With DFT-r2SCAN, we obtain for RbNdS2 [P63mc] (remark: 4f levels left out) a calculated energy band gap of 2.72 eV.

Calculations on LiCuWO4 [R-3] with r2SCAN+U yield a calculated energy band gap of 1.81 eV.

With DFT-HSE06, we obtain for Al$_2$Te$_2$S [No. 9] a calculated energy band gap of 3.22 eV.

Calculations on Ba$_{35}$PtO$_{36}$ [No. 38] with DFT-r2SCAN yield a calculated energy band gap of 2.27 eV.